## SiI2 adsorbed on Si-terminated tetragonal WSi2(112)
rev-vdW-DF2 results
remark: this method missed its lab check on binding energies; a pose with a barely broken bond is lower; some starts fell apart, so it may be short-lived
harmonic free energy of adsorption at 10 Pa (200 °C): -1.08 eV
harmonic free energy of adsorption at 10 Pa (300 °C): -0.81 eV
harmonic free energy of adsorption at 10 Pa (400 °C): -0.54 eV

## Mo(111) with adsorbed CH3CHCH2
RPBE//rev-vdW-DF2 results
remark: the same calculation in rev-vdW-DF2 missed its lab check on binding energies
harmonic free energy of adsorption at 10 Pa (200 °C): 0.72 eV
harmonic free energy of adsorption at 10 Pa (300 °C): 0.99 eV
harmonic free energy of adsorption at 10 Pa (400 °C): 1.26 eV

## SiCl2I2 on Si-terminated TiSi(210) (b < c < a setting)
optB88-vdW//rev-vdW-DF2 results
remark: the same calculation in rev-vdW-DF2 missed its lab check on binding energies; an adsorbate has partly split; some starts fell apart, so it may be short-lived
harmonic free energy of adsorption at 10 Pa (200 °C): -0.81 eV
harmonic free energy of adsorption at 10 Pa (300 °C): -0.54 eV
harmonic free energy of adsorption at 10 Pa (400 °C): -0.29 eV

## cyclo[C(CH2CH3)(SiH3)CHCHCHCH] adsorbed on Ni/Si-terminated NiSi(111)
optB88-vdW//rev-vdW-DF2 results
remark: the same calculation in rev-vdW-DF2 missed its lab check on binding energies; some starts fell apart, so it may be short-lived
harmonic free energy of adsorption at 10 Pa (200 °C): -0.21 eV
harmonic free energy of adsorption at 10 Pa (300 °C): 0.11 eV
harmonic free energy of adsorption at 10 Pa (400 °C): 0.42 eV

## (CH3)3CNH2 adsorbed on the (110) facet of Mo5Si3 with Si as the terminating layer
rev-vdW-DF2 results
remark: this method missed its lab check on binding energies
harmonic free energy of adsorption at 10 Pa (200 °C): 0.31 eV
harmonic free energy of adsorption at 10 Pa (300 °C): 0.57 eV
harmonic free energy of adsorption at 10 Pa (400 °C): 0.84 eV

## C2H4 adsorbed on Si-terminated ZrSi2(021) (axes c < a < b)
optB88-vdW//rev-vdW-DF2 results
remark: the same calculation in rev-vdW-DF2 missed its lab check on binding energies
harmonic free energy of adsorption at 10 Pa (200 °C): 0.06 eV
harmonic free energy of adsorption at 10 Pa (300 °C): 0.32 eV
harmonic free energy of adsorption at 10 Pa (400 °C): 0.58 eV

## Al/Rh-terminated RhAl(110) with adsorbed CH3CCH
r2SCAN+rVV10//rev-vdW-DF2 results
remark: the same calculation in rev-vdW-DF2 missed its lab check on binding energies
harmonic free energy of adsorption at 10 Pa (200 °C): -1.28 eV
harmonic free energy of adsorption at 10 Pa (300 °C): -1.02 eV
harmonic free energy of adsorption at 10 Pa (400 °C): -0.75 eV

## Al(C2H5)3 adsorbed on the (110) facet of Al3Ta with Al as the terminating layer
r2SCAN+rVV10//rev-vdW-DF2 results
remark: the same calculation in rev-vdW-DF2 missed its lab check on binding energies; some starts fell apart, so it may be short-lived
harmonic free energy of adsorption at 10 Pa (200 °C): -0.13 eV
harmonic free energy of adsorption at 10 Pa (300 °C): 0.17 eV
harmonic free energy of adsorption at 10 Pa (400 °C): 0.47 eV

## SiHCl3 on (110)-oriented tetragonal MoSi2 with a mixed Mo/Si terminating layer
r2SCAN+rVV10//rev-vdW-DF2 results
remark: the same calculation in rev-vdW-DF2 missed its lab check on binding energies
harmonic free energy of adsorption at 10 Pa (200 °C): -0.59 eV
harmonic free energy of adsorption at 10 Pa (300 °C): -0.34 eV
harmonic free energy of adsorption at 10 Pa (400 °C): -0.09 eV

## cyclic fragment cyclo[C(CH2CH3)(SiH3)CHCHCHCH] on the Si-terminated IrSi(011) slab (cell axes b < a < c)
optB88-vdW//rev-vdW-DF2 results
remark: the same calculation in rev-vdW-DF2 missed its lab check on binding energies
harmonic free energy of adsorption at 10 Pa (200 °C): -0.19 eV
harmonic free energy of adsorption at 10 Pa (300 °C): 0.11 eV
harmonic free energy of adsorption at 10 Pa (400 °C): 0.42 eV

## Al(acac)I2 adsorbed on Al/Co-terminated CoAl(110), acac: acetylacetonate
r2SCAN+rVV10//rev-vdW-DF2 results
remark: the same calculation in rev-vdW-DF2 missed its lab check on binding energies; an adsorbate has partly split; some starts fell apart, so it may be short-lived; the slab's lower magnetic state isn't used
harmonic free energy of adsorption at 10 Pa (200 °C): -2.30 eV
harmonic free energy of adsorption at 10 Pa (300 °C): -2.01 eV
harmonic free energy of adsorption at 10 Pa (400 °C): -1.73 eV

## surface-bound C2H6 on aluminum-terminated θ-CuAl2(001)
rev-vdW-DF2 results
remark: this method missed its lab check on binding energies
harmonic free energy of adsorption at 10 Pa (200 °C): 0.72 eV
harmonic free energy of adsorption at 10 Pa (300 °C): 0.90 eV
harmonic free energy of adsorption at 10 Pa (400 °C): 1.07 eV

## Ni(111) with adsorbed BHCl2
r2SCAN+rVV10//rev-vdW-DF2 results
remark: the same calculation in rev-vdW-DF2 missed its lab check on binding energies
harmonic free energy of adsorption at 10 Pa (200 °C): -0.66 eV
harmonic free energy of adsorption at 10 Pa (300 °C): -0.40 eV
harmonic free energy of adsorption at 10 Pa (400 °C): -0.15 eV

## CHD* on Rh(111), chd: 1,3-cyclohexadiene
r2SCAN+rVV10//rev-vdW-DF2 results
remark: the same calculation in rev-vdW-DF2 missed its lab check on binding energies; the slab's lower magnetic state isn't used
harmonic free energy of adsorption at 10 Pa (200 °C): -1.45 eV
harmonic free energy of adsorption at 10 Pa (300 °C): -1.17 eV
harmonic free energy of adsorption at 10 Pa (400 °C): -0.88 eV

## atomic I adsorbed on Si-terminated HfSi(210) (axes b < c < a)
RPBE//rev-vdW-DF2 results
remark: the same calculation in rev-vdW-DF2 missed its lab check on binding energies
harmonic free energy of adsorption at 10 Pa (200 °C): -1.49 eV
harmonic free energy of adsorption at 10 Pa (300 °C): -1.29 eV
harmonic free energy of adsorption at 10 Pa (400 °C): -1.08 eV

## cyclo[CH(SiCl3)CHCHCHCH] adsorbed on Sc/Si-terminated ScSi(010) (axes c < a < b)
r2SCAN+rVV10//rev-vdW-DF2 results
remark: the same calculation in rev-vdW-DF2 missed its lab check on binding energies; some starts fell apart, so it may be short-lived
harmonic free energy of adsorption at 10 Pa (200 °C): -0.57 eV
harmonic free energy of adsorption at 10 Pa (300 °C): -0.29 eV
harmonic free energy of adsorption at 10 Pa (400 °C): -0.02 eV

## C2H2 adsorbed on an aluminum-terminated γ-TiAl(110) slab
RPBE//rev-vdW-DF2 results
remark: the same calculation in rev-vdW-DF2 missed its lab check on binding energies
harmonic free energy of adsorption at 10 Pa (200 °C): -0.65 eV
harmonic free energy of adsorption at 10 Pa (300 °C): -0.39 eV
harmonic free energy of adsorption at 10 Pa (400 °C): -0.14 eV

## Al/Sc-terminated Al3Sc(111) with adsorbed Al(CH3)2Cl
RPBE//rev-vdW-DF2 results
remark: the same calculation in rev-vdW-DF2 missed its lab check on binding energies; some starts fell apart, so it may be short-lived
harmonic free energy of adsorption at 10 Pa (200 °C): 0.74 eV
harmonic free energy of adsorption at 10 Pa (300 °C): 1.00 eV
harmonic free energy of adsorption at 10 Pa (400 °C): 1.26 eV

## cod adsorbed on Si-terminated PtSi(011) (axes b < a < c), cod: 1,5-cyclooctadiene
optB88-vdW//rev-vdW-DF2 results
remark: the same calculation in rev-vdW-DF2 missed its lab check on binding energies
harmonic free energy of adsorption at 10 Pa (200 °C): -0.56 eV
harmonic free energy of adsorption at 10 Pa (300 °C): -0.27 eV
harmonic free energy of adsorption at 10 Pa (400 °C): 0.01 eV

## CH3CH2CH3 adsorbed on the (111) facet of NiSi2 with Si as the terminating layer
optB88-vdW//rev-vdW-DF2 results
remark: the same calculation in rev-vdW-DF2 missed its lab check on binding energies
harmonic free energy of adsorption at 10 Pa (200 °C): 0.72 eV
harmonic free energy of adsorption at 10 Pa (300 °C): 0.93 eV
harmonic free energy of adsorption at 10 Pa (400 °C): 1.14 eV

## CH3F(ads) on TiSi2(021) (C49 structure, Si termination, a < c < b)
rev-vdW-DF2 results
remark: this method missed its lab check on binding energies
harmonic free energy of adsorption at 10 Pa (200 °C): 0.77 eV
harmonic free energy of adsorption at 10 Pa (300 °C): 0.95 eV
harmonic free energy of adsorption at 10 Pa (400 °C): 1.14 eV

## CH3NHCH2CH2N(CH3)CH3 adsorbed on Si-terminated CoSi2(111)
rev-vdW-DF2 results
remark: this method missed its lab check on binding energies
harmonic free energy of adsorption at 10 Pa (200 °C): -0.16 eV
harmonic free energy of adsorption at 10 Pa (300 °C): 0.15 eV
harmonic free energy of adsorption at 10 Pa (400 °C): 0.47 eV

## Si/Ti-terminated Ti5Si3(0001) with adsorbed O2
RPBE//rev-vdW-DF2 results
remark: the same calculation in rev-vdW-DF2 missed its lab check on binding energies; its magnetic state may differ from rev-vdW-DF2's; the program warned about an electronic state; some starts fell apart, so it may be short-lived
harmonic free energy of adsorption at 10 Pa (200 °C): -0.61 eV
harmonic free energy of adsorption at 10 Pa (300 °C): -0.37 eV
harmonic free energy of adsorption at 10 Pa (400 °C): -0.12 eV

## atomic Cl adsorbed on Mo/N-terminated β-Mo2N(001)
r2SCAN+rVV10//rev-vdW-DF2 results
remark: the same calculation in rev-vdW-DF2 missed its lab check on binding energies
harmonic free energy of adsorption at 10 Pa (200 °C): -3.41 eV
harmonic free energy of adsorption at 10 Pa (300 °C): -3.20 eV
harmonic free energy of adsorption at 10 Pa (400 °C): -3.00 eV